Simulation summary

ordered Sn0.5Ge0.5Te in Cm was studied in r2SCAN+rVV10, where its energy above competing phases equals 23 meV/atom.

Within r2SCANh, Bi2Ti3O9 in P2_1/m (remark: with spin-orbit coupling) is found to have an energy above competing phases of 53 meV/atom.

Within r2SCAN, Ti4Nb4C5N3 in R-3m is found to have an energy above competing phases of 31 meV/atom and a states at Fermi level of 0.34 per eV per atom.

Ir4Si3As in Cmc21 was studied in r2SCAN (remark: with spin-orbit coupling), where its energy above competing phases equals 53 meV/atom.

Li2AuAlAs2 in I-42d was studied in HSE06, where its energy above competing phases equals 37 meV/atom.

AuInO2 in R-3m was studied in r2SCAN+rVV10 (remark: with spin-orbit coupling), where its energy above competing phases equals 54 meV/atom.

Rb6In3As5 in Cmce was studied in r2SCAN+rVV10, where its energy above competing phases equals 23 meV/atom.

Mg5ZrTa2N8 in P-1 was studied in r2SCAN, where its energy above competing phases equals 10 meV/atom.

Within r2SCAN+D4, TaSi2P4 in R3m is found to have an energy above competing phases of 58 meV/atom and a states at Fermi level of 0.30 per eV per atom.

Within r2SCAN, Ba8Al16O31 in P312 is found to have an energy above competing phases of 18 meV/atom.

Within HSE06+D3, Cu2CdSnTe4 in I-42m is found to have an energy above competing phases of -1 meV/atom.

HfB2O5 in P1 was studied in r2SCAN, where its energy above competing phases equals 89 meV/atom.

Within r2SCAN, Zr5Al2AsN in C2/c is found to have an energy above competing phases of 27 meV/atom and a states at Fermi level of 0.48 per eV per atom.

Sc5Ta2B12 in Immm was studied in r2SCAN, where its energy above competing phases equals 15 meV/atom and its states at Fermi level equals 0.26 per eV per atom.

Within r2SCAN+rVV10, HgMo3S6 in P6322 (remark: with spin-orbit coupling) is found to have an energy above competing phases of 82 meV/atom.

K2WMo2ReO12 in R-3m was studied in r2SCAN, where its energy above competing phases equals 49 meV/atom, its cohesive energy equals 5.58 eV/atom and its states at Fermi level equals 0.19 per eV per atom.